DFT results

| Formula | Space group | Case | Theory | Result |
|---|---|---|---|---|
| CaHoGaO4 (301) surface | #62 | - | r²SCAN | E_surf 1.19 J/m^2 |
| Bi3InO6 | #2 | nonmagnetic calculation | r2SCANh | mean atomic volume 16.6 Å3/atom |